{"formula": "gray As", "sg": "R-3m", "case": "freestanding sheet, layer number N = 1", "xc": "PBE+D3(BJ)", "energy of cleavage [J/m2]": 0.6}
{"formula": "Pt2Sn3", "sg": "P63/mmc", "case": "Bi substituting for Sn (6-fold site), 16.7% Bi", "xc": "DFT-PBEsol", "lattice parameter a [angstrom]": 4.421, "c-axis length [angstrom]": 12.98, "mean dopant-site bond length (CN = 6) [angstrom]": 2.932, "per-atom volume change ΔV/V_0 [%]": 2.785}
{"formula": "KO3Br", "sg": "R3m", "case": "neutral point defect Br_i, supercell size: 45 atoms, reference: pure elements", "xc": "MACE-MPA-0 (machine-learned potential)", "formation enthalpy [eV]": 0.8}
{"formula": "IrCoSi2", "sg": "P21", "xc": "DFT-PBEsol", "wavenumber of the lowest-lying optical phonon at the Brillouin zone centre (negative if imaginary) [cm^-1]": 114.3}
{"formula": "Mg2SnSiN4", "sg": "I-4", "xc": "DFT-PBEsol", "lattice parameter a [angstrom]": 4.711, "c-axis length [angstrom]": 8.798, "calculated density [g/cm³]": 4.277, "avg. NN distance r_NN [angstrom]": 1.885, "minimum nearest-neighbour distance [angstrom]": 1.765}
{"formula": "Bi5SbAs6", "sg": "Cm", "xc": "SevenNet-l3i5 (machine-learned potential)", "V/N [Å^3/atom]": 30}
{"formula": "wurtzite MgSe(11-20) surface", "sg": "P63mc", "case": "d_slab = 10.5 Å", "xc": "optB88-vdW", "electron affinity (EA) [eV]": 3.4}
{"formula": "In2AlN3", "sg": "P3m1", "case": "neutral point defect F_i, 36 atoms per supercell", "xc": "DFT-PBE", "remark": "doubtful: the moment doesn't fit the electron count, so bands are partly filled on this k-mesh", "net spin magnetisation per cell [Bohr magnetons]": 0.750, "largest atomic spin magnetic moment [Bohr magnetons]": 0.323}
{"formula": "PbSi2C3", "sg": "Imm2", "xc": "PET-OMat-S (machine-learned potential)", "V/N [Å^3/atom]": 13}
{"formula": "TaMoSe4", "sg": "P-6m2", "case": "neutral point defect V_Mo, 24 atoms per supercell", "xc": "DFT-PBE", "density of states within about 0.4 eV of the Fermi energy [states/eV per atom]": 0.717}
{"formula": "NaLi5P2", "sg": "P3m1", "case": "(11-20) surface, 8.6 Å film", "xc": "DFT-HSE06", "calculated energy gap [eV]": 1.7}
{"formula": "FePtSb", "sg": "P-62m", "xc": "DFT-r2SCAN", "net magnetic moment μ [μB/atom]": 1.0}
{"formula": "In2NP", "case": "(100) thin film, slab thickness of about 8 Å, indexed in the ordered cell, P atoms nearest the surface replaced with As", "xc": "DFT-PBEsol", "avg. NN distance r_NN [angstrom]": 2.220, "thickness excluding van der Waals radii [angstrom]": 6.987, "nearest-neighbor distance between a substituted site and the rest of the film [angstrom]": 2.600}
{"formula": "TiMoC", "sg": "P3m1", "case": "(11-20) surface, 7.5 Å film", "xc": "PET-OMAD-S (machine-learned potential)", "surface energy [J/m2]": 3.3}
{"formula": "Mg3ZnO4", "sg": "Pm-3m", "case": "Ag substituting for Zn, 1 in 4", "xc": "DFT-PBEsol", "lattice parameter a [angstrom]": 4.261, "mean dopant-site bond length (CN = 6) [angstrom]": 2.253, "per-atom volume change ΔV/V_0 [%]": 2.348}
{"formula": "HfTiGeSi3", "sg": "C2", "xc": "r2SCAN+D3(BJ)-ATM", "density of states within about 0.2 eV of the Fermi energy [states/eV per atom]": 0.312}